Crystal & Case & Functional & Instantaneous Ek of Mg in the surface-normal direction at 51.69 fs [eV] & Instantaneous Ek of Mg in the surface-normal direction at 65.86 fs [eV] & Instantaneous Ek of Mg in the surface-normal direction at 82.29 fs [eV] & Instantaneous Ek of Mg in the surface-normal direction at 100 fs [eV] & Instantaneous Ek of Mg in the surface-normal direction at 118 fs [eV] \\
\hline
initially bare MgO(100), then modified (O replaced by 2 F: 5.7 per nm²) & recoil ejection of Mg from the surface, kick along the outward normal to the Mg atom, which has 3 Mg-O and 2 Mg-F bonds to the surface and lies 2.27 Å below the highest atom, 1.41 nm² cell at 0 K, one trajectory after a recoil of 13.92 eV & r2SCAN molecular dynamics & 2.05 & 1.39 & 1.09 & 0.95 & 0.85 \\